{"formula": "reaction Ru(C6H6)(chd)* + O* → Ru(cyclo[CH2CHCHCHCHCH])(C6H6)* + OH* on Ru(10-15) precovered with 5.9 O per nm²", "case": "1.69 nm² cell, chd: 1,3-cyclohexadiene", "xc": "r2SCAN+rVV10//rev-vdW-DF2", "remark": "the same calculation in rev-vdW-DF2 missed its lab check on clean surfaces' barriers; the barrier may be far too high, as the path may not begin at the reactant's lowest pose; the layer rearranges into a higher form than its reference, and a lower one may exist; the search may have missed a lower arrangement of the layer; the clean surface's cell may differ in width; it binds differently on the clean surface", "energy of the transition state less that on the clean surface, both relative to the gas [eV]": 1.38}